First-principles data

Task: estimate the DFT-PBEsol result for VWTa2C4 (Amm2, no. 38).
Answer: Debye temperature Θ_D from the average sound velocity 546.0 K

Q: What does PET-OMat-S (machine-learned potential) give for IrRu5Cr2 (I4/mmm, no. 139) (remark: not the ground state)?
A: The Debye temperature Θ_D from the average sound velocity is 478.1 K.

Q: What does DFT-PBEsol give for MoCs2Br5 (P4/mmm, no. 123) (remark: not the ground state)?
A: The Debye temperature Θ_D from the average sound velocity is 127.3 K.

Task: estimate the DFT (LDA) result for TaScO4 (I-4m2, no. 119).
Answer: Debye temperature Θ_D from the average sound velocity 414.3 K

Q: What does SevenNet-0 (machine-learned potential) give for ordered GaP0.25As0.25Sb0.5 (Amm2, no. 38)?
A: The Debye temperature Θ_D from the average sound velocity is 215.1 K.

Q: What does DFT-PBEsol give for Ga3BP3Bi (Amm2, no. 38)?
A: The Debye temperature Θ_D from the average sound velocity is 375.1 K.

Q: What does DFT-HSE06 give for LiTa2 (P2_1/m, no. 11)?
A: The Debye temperature Θ_D from the average sound velocity is 178.2 K.

Task: estimate the HISS result for AlCoTi (I4mm, no. 107).
Answer: Debye temperature Θ_D from the average sound velocity 571.9 K

Task: estimate the DFT-PBEsol result for In3AlAs4 (I-42m).
Answer: Debye temperature Θ_D from the average sound velocity 264.2 K

Task: estimate the SevenNet-l3i5 (machine-learned potential) result for ordered Ta0.5Nb0.5Mo (Fm-3m, no. 225).
Answer: Debye temperature Θ_D from the average sound velocity 258.4 K

Task: estimate the DFT-PBEsol result for AlV2 (I4/mmm, no. 139).
Answer: Debye temperature Θ_D from the average sound velocity 598.3 K

Q: What does DFT-HSE06 give for Sn2CSi5 (P-42m)?
A: The Debye temperature Θ_D from the average sound velocity is 441.3 K.

Task: estimate the DFT-r2SCAN result for ordered Zn0.5Hg0.5Se0.5Te0.5 (Cm, no. 8).
Answer: Debye temperature Θ_D from the average sound velocity 174.8 K

Task: estimate the DFT-PBEsol result for ZnNiHf4 (Cmmm, no. 65).
Answer: Debye temperature Θ_D from the average sound velocity 263.0 K

Q: What does DFT-PBEsol give for HgCs2SiSe4 (I-42m, no. 121)?
A: The Debye temperature Θ_D from the average sound velocity is 133.2 K.

Q: What does HSE03+SOC give for SrCaZr2O6 (Imm2)?
A: The Debye temperature Θ_D from the average sound velocity is 577.0 K.